Calculated properties

tetragonal LaB4 (lanthanum tetraboride) (space group P4/mbm, tetragonal)
functional: DFT-LDA
N(E) within ~0.4 eV of EF: 0.143 states/eV per atom

trigonal AuCu5Sn6 (space group P-3m1, trigonal), uniaxial strain ∥ [0001]: +1.5%
functional: GGA-PBEsol
N(E) within ~0.4 eV of EF: 0.324 states/eV per atom
energy relative to the unstrained structure: 1.617 meV atom⁻¹
uniaxial normal stress (compression negative): 1.978 GPa

KBa2Nb3O9 (space group P-3m1)
functional: RPBE
N(E) within ~0.4 eV of EF: 0.204 states/eV per atom

orthorhombic TaRh2CuAl8 (space group Cmmm, orthorhombic)
functional: PW91
N(E) within ~0.4 eV of EF: 0.406 states/eV per atom